DFT results

We ran CHGNet 0.3.0 (machine-learned potential) on Sr₂CuZnO₄ (P4/mmm) ((001) in-plane biaxial strain of +1%) and found that its energy relative to the unstrained cell is 1.582 meV/atom and its mean in-plane stress, positive in tension is 1.591 GPa.
We ran DFT (r2SCAN) on MgBe₂SeS₂ (Cc) (uniaxial [001] strain of +1.2%) and found that its energy relative to the unstrained cell is 0.826 meV/atom and its uniaxial stress, positive in tension is 1.236 GPa.
When InAlP2 (R3m) (+3% biaxial strain in the (11-20) plane, other dimensions held) is calculated with DFT-PBEsol, the energy relative to the unstrained cell is 21.89 meV/atom and the mean in-plane stress, positive in tension is 4.808 GPa.
When Ag₃TaSSe₃ (R3m) ((0001) in-plane biaxial strain of -2.25%) is calculated with rev-vdW-DF2, the energy relative to the unstrained cell is 2.201 meV/atom and the mean in-plane stress, positive in tension is -0.527 GPa.
We ran DFT (r2SCAN) on ordered Na₀.₅Li₀.₅InTe₂ (I4̄) (strained +4.5% in shear between [001] and [100]) and found that its energy relative to the unstrained cell is 2.950 meV/atom and its shear stress is 0.584 GPa.
We ran DFT (r2SCAN) on ordered YSc₀.₅In₀.₅N₂ (Cmmm) (ε = -3% along [010], all other strain components zero) and found that its energy relative to the unstrained cell is 13.12 meV/atom and its uniaxial stress, positive in tension is -10.70 GPa.
When ZnCdSn₃O₈ (Cm) (uniaxial [010] strain of +1.5%) is calculated with DFT-PBEsol, the energy relative to the unstrained cell is 2.030 meV/atom and the uniaxial stress, positive in tension is 3.317 GPa.
When rock-salt magnesium selenide (Fm3̄m) (ε = +3.6% along [001], all other strain components zero) is calculated with DFT (r2SCAN), the energy relative to the unstrained cell is 8.965 meV/atom and the uniaxial stress, positive in tension is 3.624 GPa.
When NaH₃N₃C₃O₃Cl (R3m) (-2.25% equibiaxial strain in (0001), other strain components zero) is calculated with DFT (r2SCAN), the energy relative to the unstrained cell is 3.290 meV/atom and the mean in-plane stress, positive in tension is -1.819 GPa.
We ran DFT (r2SCAN) on VFe₄AlSi₂ (R3̄m) ((101̄0) in-plane biaxial strain of -1.5%) and found that its energy relative to the unstrained cell is 8.666 meV/atom and its mean in-plane stress, positive in tension is -8.905 GPa.
When zinc-blende boron phosphide (uniaxial [110] strain of -2%) is calculated with optPBE-vdW, the energy relative to the unstrained cell is 5.814 meV/atom and the uniaxial stress, positive in tension is -7.859 GPa.
When PbSn2ZnS4 (Cm) (+3% biaxial strain in the (100) plane) is calculated with DFT-PBEsol, the energy relative to the unstrained cell is 6.799 meV/atom and the mean in-plane stress, positive in tension is 1.456 GPa.
We ran SevenNet-l3i5 (machine-learned potential) on ordered In₀.₆Ga₀.₄P₀.₄Sb₀.₆ (R3m) (ε = +1% along [0001], all other strain components zero) and found that its energy relative to the unstrained cell is 0.669 meV/atom and its uniaxial stress, positive in tension is 0.719 GPa.
We ran rVV10 on molybdenum dinitride (P6̄m2) ((0001) in-plane biaxial strain of -2%) and found that its energy relative to the unstrained cell is 15.53 meV/atom and its mean in-plane stress, positive in tension is -12.88 GPa.
When In2Bi2Se5 (P-3m1) (-3% biaxial strain in the (0001) plane) is calculated with r²SCAN+D3(BJ), the energy relative to the unstrained cell is 11.65 meV/atom and the mean in-plane stress, positive in tension is -2.451 GPa.
When ordered LiIn₀.₅Ga₀.₅Se₂ (I4̄) (ε = +3% along [001], all other strain components zero) is calculated with DFT (r2SCAN), the energy relative to the unstrained cell is 3.678 meV/atom and the uniaxial stress, positive in tension is 1.569 GPa.
We ran r²SCAN+D3(BJ) on double perovskite MgLa₂GeO₆ (uniaxial [112̄0] strain of +3%) and found that its energy relative to the unstrained cell is 7.870 meV/atom and its uniaxial stress, positive in tension is 7.524 GPa.
When ordered Sn₀.₂₅Si₀.₃₇₅Ge₀.₃₇₅ (Pm) (uniaxial [001] strain of -1%) is calculated with DFT-PBEsol, the energy relative to the unstrained cell is 0.854 meV/atom and the uniaxial stress, positive in tension is -1.060 GPa.
When CZTS (P4̄2m) ((001) in-plane biaxial strain of -2.4%) is calculated with PET-OMAD-S (machine-learned potential), the energy relative to the unstrained cell is 5.631 meV/atom and the mean in-plane stress, positive in tension is -1.970 GPa.
We ran r²SCAN+D4 on ordered Ga₀.₅Al₀.₅P₀.₂₅As₀.₇₅ (Fmm2) (+1.5% equibiaxial strain in (001), other strain components zero) and found that its energy relative to the unstrained cell is 5.434 meV/atom and its mean in-plane stress, positive in tension is 2.560 GPa.
We ran rigid-ion Morse (force field) on Mg₂ZnO₃ (P6̄m2) (+2% equibiaxial strain in (0001), other strain components zero) and found that its energy relative to the unstrained cell is 8.470 meV/atom and its mean in-plane stress, positive in tension is 5.723 GPa.
When ordered AlAs₀.₅Sb₀.₅ (R3m) (uniaxial [112̄0] strain of -1%) is calculated with PET-MAD-S 1.6 (machine-learned potential), the energy relative to the unstrained cell is 0.642 meV/atom and the uniaxial stress, positive in tension is -0.813 GPa.
When boron nitride (F4̄3m) (ε = +3.6% along [001], all other strain components zero) is calculated with DFT (r2SCAN), the energy relative to the unstrained cell is 19.07 meV/atom and the uniaxial stress, positive in tension is 28.48 GPa.
When chalcostibite copper antimony disulfide (-2.4% equibiaxial strain in (001), other strain components zero) is calculated with r²SCAN+D3(BJ)-ATM, the energy relative to the unstrained cell is 11.07 meV/atom and the mean in-plane stress, positive in tension is -3.804 GPa.